First-principles data

With harmonic transition-state theory on r2SCAN+rVV10//rev-vdW-DF2, we obtain for the reaction MoH2Cp2* → MoHCp2* + H* on Mo(321) precovered with 10.8 NH per nm² (1.67 nm² cell) (remark: the same calculation in rev-vdW-DF2 missed its lab check on clean surfaces' barriers; no saddle, as the path falls straight to the products; may be too fast, as any rise to the separated fragments isn't counted) a log10 of the reaction probability per collision from the gas (300 °C, if the layer doesn't block it) of 0.0.

With harmonic transition-state theory on rev-vdW-DF2, we obtain for the reaction Ru(PhEt)(chd)* → Ru(PhEt)* + chd* on Ru(10-15) precovered with 11.8 H per nm² (1.69 nm² cell, PhEt: ethylbenzene, chd: 1,3-cyclohexadiene) (remark: this method missed its lab check on clean surfaces' barriers; the barrier may be far too high, as the top wasn't joined to the reactant; any barrier to entering the layer is left out; no saddle, as the path falls straight to the products; may be too fast, as any rise to the separated fragments isn't counted) a log10 of the reaction probability per collision from the gas (300 °C, if the layer doesn't block it) of 0.0.

Calculations on the reaction chd* → cyclo[CH2CHCHCHCHCH]* + H* on Rh(111) precovered with 1.3 hfac per nm² (1.57 nm² cell, chd: 1,3-cyclohexadiene, hfac: hexafluoroacetylacetonate) with harmonic transition-state theory on rev-vdW-DF2 (remark: this method missed its lab check on clean surfaces' barriers; any barrier to entering the layer is left out; may be too fast, as any rise to the separated fragments isn't counted) yield a log10 of the reaction probability per collision from the gas (300 °C, if the layer doesn't block it) of 0.0.

Calculations on the surface reaction N2H4(ads) → 2 NH2(ads) on Ir(111) with 3.1 preadsorbed acetylacetonate ligands per nm² (1.61 nm² cell, acac: acetylacetonate) with harmonic transition-state theory on r2SCAN+rVV10//rev-vdW-DF2 (remark: the same calculation in rev-vdW-DF2 missed its lab check on clean surfaces' barriers; the layer has a lower arrangement that the search missed; the search may have missed a lower arrangement of the layer; any barrier to entering the layer is left out) yield a log10 of the reaction probability per collision from the gas (300 °C, if the layer doesn't block it) of 0.0.